A (100) slab of tetragonal Cu$_2$AgPSe$_4$ (I$\bar{4}$2m, No. 121) (5.7 Å film) was studied in N12-SX, where its valence band maximum below the vacuum level equals 5.73 eV.

Within SOGGA, tetragonal CeMg$_2$Si$_2$ (P4/mmm, No. 123) is found to have a net magnetization of 0.09 μB per atom.

A neutral vacant indium site (site 1 of 2) in orthorhombic AlInN$_2$ (Pmn2$_1$, No. 31) (32-atom cell) was studied in r²SCAN, where its average outward breathing displacement of the defect's nearest neighbours equals 0.138 Å and its maximum host-atom displacement Δr$_{max}$ equals 0.216 Å.

Hafnium incorporated on the titanium sublattice in rhombohedral TiZr$_3$N (R$\bar{3}$m, No. 166) (1 in 7) was studied in HSE06, where its density of states N(E) averaged over approximately E$_F$ ± 0.4 eV equals 0.727 states/eV per atom.

Within PBEsol, monoclinic Al$_4$CdSbP$_3$Se (Pm, No. 6) is found to have a V/N of 23.3 Å³ per atom.

Within SevenNet-0+D3(BJ) (machine-learned potential), aluminum incorporated on the titanium sublattice in monoclinic TiS$_3$ (P2$_1$/m, No. 11) (1 in 8) is found to have a substitution energy E$_{sub}$ of 2.15 eV.

monoclinic MoW$_2$TaS$_8$ (Cm, No. 8) was studied in r²SCAN, where its density of states N(E) averaged over approximately E$_F$ ± 0.4 eV equals 0.238 states/eV per atom.

A (100) slab of tetragonal Al$_2$Rh$_2$Ca (P4/mbm, No. 127) (11.1 Å film) was studied in r²SCAN, where its work function φ equals 4.41 eV.

Within r²SCAN, a (0001) slab of rhombohedral Ni$_3$Ta (R$\bar{3}$m, No. 166) (6.4 Å film) is found to have a density of states N(E) averaged over approximately E$_F$ ± 0.2 eV of 0.641 states/eV per atom.

A (101) slab of tetragonal IrCr (P4/mmm, No. 123) (4.3 Å film) was studied in HISS, where its calculated bandgap equals 0.00 eV.

Within BLYP, a (110) thin film of B$_4$CO$_4$ (about 12 Å thick (on the ordered crystal's own axes), with Se for the outermost O) is found to have an electron affinity of 3.48 eV.

A (101) slab of tetragonal Al$_5$Ni$_4$Rh (P4/mmm, No. 123) (8.5 Å film) was studied in HSE06, where its calculated bandgap equals 0.00 eV.

A (11$\bar{2}$0) slab of rhombohedral CrAuTe$_2$ (R$\bar{3}$m, No. 166) (3.9 Å film) was studied in r2SCAN+rVV10, where its work function φ equals 5.33 eV.

Within r²SCAN, orthorhombic Sn$_4$Sb$_2$TeSe (Fmm2, No. 42) is found to have a density of states N(E) averaged over approximately E$_F$ ± 0.4 eV of 0.412 states/eV per atom.

Ge substituting for In (site 1 of 2) in ScIn4GaN6 (P3) (1 in 12) was studied in r²SCAN, where its unit-cell parameter a equals 6.001 Å, its cell parameter along the c axis equals 5.548 Å, its average distance from the impurity site to the 4 nearest atoms equals 1.900 Å and its change in cell volume per atom equals -1.345 %.

Iridium incorporated on the titanium sublattice in LiNbO3-type TiMgO$_3$ (R3c, No. 161) (12.5% Ir) was studied in HSE06, where its unit-cell parameter a equals 5.066 Å, its cell parameter along the c axis equals 13.70 Å, its average distance from the impurity site to the 3 nearest atoms equals 1.988 Å and its change in cell volume per atom equals 0.278 %.

Within LDA, tetragonal NbTaK$_2$O$_6$ (I4mm, No. 107) is found to have an excess enthalpy over a mechanical mixture of P4mm KNbO$_3$ and P4mm KTaO$_3$ of 0.944 meV/atom.

Within HSE06, lanthanum incorporated on the zirconium sublattice in rhombohedral Zr$_2$Al$_4$C$_5$ (R$\bar{3}$m, No. 166) (1 in 8) is found to have a density of states N(E) averaged over approximately E$_F$ ± 0.4 eV of 0.136 states/eV per atom.

Within HSE06, a neutral vacant arsenic site in orthorhombic AlGa$_3$P$_2$As$_2$ (Fmm2, No. 42) (32-atom cell, from the pure elements) (remark: doubtful: it includes the strain energy of another functional's geometry) is found to have a defect formation enthalpy ΔH$_f$ of 3.80 eV.

Neutral interstitial tin in hexagonal SnAgNb$_4$C$_2$ (P$\bar{6}$m2, No. 187) (32-atom cell, from the pure elements) was studied in r2SCAN+D3(BJ), where its defect formation enthalpy ΔH$_f$ equals -0.06 eV.

monoclinic La$_6$SbTe$_3$S$_2$ (C2/m, No. 12) was studied in PBEsol, where its bulk modulus B$_0$ equals 67 GPa.

Neutral interstitial titanium in orthorhombic Ti$_2$Mg$_2$CaO$_7$ (Imm2, No. 44) (24-atom cell, from the pure elements) was studied in SevenNet-0 (machine-learned potential), where its defect formation enthalpy ΔH$_f$ equals 1.18 eV.

Within LDA, a (111) slab of Cu3Au-type Ni$_3$Pt (8.3 Å film) is found to have a surface energy σ of 2.30 J m⁻².

Within r²SCAN, manganese incorporated on the tin sublattice in ilmenite SnCdO$_3$ (R$\bar{3}$, No. 148) (1 in 8) is found to have a unit-cell parameter a of 5.432 Å, a cell parameter along the c axis of 15.01 Å, an average distance from the impurity site to the 6 nearest atoms of 1.931 Å and a change in cell volume per atom of -1.661 %.

Platinum incorporated on the copper sublattice (site 2 of 2) in enargite-type Cu$_3$PSe$_4$ (1 in 12) was studied in r²SCAN (remark: doubtful: the result may have an error that comes from the set-up or the analysis), where its average distance from the impurity site to the 4 nearest atoms equals 2.519 Å.

Copper incorporated on the rhodium sublattice in orthorhombic RhZrAs (Pnma, No. 62) (12.5% Cu) was studied in r²SCAN, where its unit-cell parameter a equals 6.634 Å, its unit-cell parameter b equals 3.928 Å, its cell parameter along the c axis equals 7.586 Å, its average distance from the impurity site to the 12 nearest atoms equals 2.841 Å and its change in cell volume per atom equals -0.204 %.

Within r²SCAN, lead incorporated on the titanium sublattice (site 3 of 3) in rhombohedral Ti$_5$Zr$_2$N$_7$ (R$\bar{3}$m, No. 166) (6.67% Pb) is found to have a unit-cell parameter a of 3.113 Å, a cell parameter along the c axis of 53.01 Å, an average distance from the impurity site to the 6 nearest atoms of 2.378 Å and a change in cell volume per atom of 3.701 %.

A neutral vacant silicon site (next to 2 Si, 2 Ti, 4 V and 3 Zr) in orthorhombic V$_4$Ti$_3$Zr$_3$Si$_6$ (Amm2, No. 38) (32-atom cell) was studied in HSE06 (remark: doubtful: the average over energy may be far from the value at the Fermi level itself, and can even change the other way), where its density of states N(E) averaged over approximately E$_F$ ± 0.4 eV equals 0.463 states/eV per atom.

Within r²SCAN, neutral interstitial bismuth in tetragonal BiAgPd$_6$ (P4/mmm, No. 123) (32-atom cell) is found to have a maximum host-atom displacement Δr$_{max}$ of 1.042 Å.

tetragonal Sn$_3$In (I4/mmm, No. 139) was studied in r²SCAN (remark: doubtful: it relaxed to a cell whose proportions differ from the given one's by over 8%), where its V/N equals 26.7 Å³ per atom.

A neutral ruthenium-on-uranium antisite defect in trigonal Al$_3$NiRu$_2$U$_3$ (P31m, No. 157) (27-atom cell, from the pure elements) was studied in PBEsol, where its defect formation enthalpy ΔH$_f$ equals -0.05 eV.

Within vdW-DF, a (110) slab of tetragonal PbO$_2$ (I4/m, No. 87) (15.9 Å film) (remark: doubtful: it includes the strain energy of another functional's geometry) is found to have a surface energy σ of 0.34 J m⁻².